Simulation summary

crystal  system  method  remark  Bader atomic charge q(O) in the electronic ground state [e]  Bader atomic charge q(O) in the core-hole final state, hole charge counted [e]
(101)-oriented α-cristobalite SiO2 with a single-silanol surface concentration of 4.9 × 10¹⁴ cm⁻²  surface O atom (bonded to H and Si, and to Hf of the adsorbate; level with the adsorbate-free surface's top heavy atom) beside the adsorbed product of the step Hf-O-H* + Zr(NMe2)4 → Hf-O-Zr(NMe2)3* + HNMe2 (earlier: HfCl4 binds at O-H and loses Cl as HCl, then H2O replaces the grafted group's Cl with OH, releasing HCl (three times)), θ = 0.61 nm⁻²  r2SCAN on r2SCAN+rVV10 geometries  the product may have lower forms  -1.50  -0.93